Computed values

We ran r2SCAN+rVV10 on Fm-3m Ag(110) on Cmc21 HfGeTe4(010) (remark: this method failed a lab check: work of separation) and found that its ideal work of separation (W_sep) is 0.697 J/m^2.